crystal	symmetry	system	theory	result
ordered Hf0.5Zr0.25Ti0.25O2	I-42m	uniaxially strained by +1% along [110]	PET-OMAD-S (machine-learned potential)	energy relative to the unstrained cell -0.241 meV/atom; uniaxial stress, positive in tension -0.445 GPa
Zn2SSe	P-4m2	+2% biaxial strain in the (001) plane	DFT-PBE	energy relative to the unstrained cell 3.957 meV/atom; mean in-plane stress, positive in tension 1.524 GPa